Simulation summary

With ωB97X-D3(BJ), we obtain for gaseous Pt(CO)2(PMe3)⁺ (doublet, cation of: dicarbonyl(trimethylphosphine)platinum) a Pt(center)–C(ligand) distance of 1.957 Å, a distance between the platinum and phosphorus atoms of 2.301 Å, a C–Pt–C interatomic angle of 165 deg, a smallest C–Pt–P bond angle of 96 deg and a maximum C-Pt-P angle of 99 deg.